| Formula | Space group | Functional | D(E) averaged from about 0.2 eV below to about 0.2 eV above EF [states/eV per atom] |
|---|---|---|---|
| Mo₂NbCN₂ | #6 | PBEsol | 0.420 |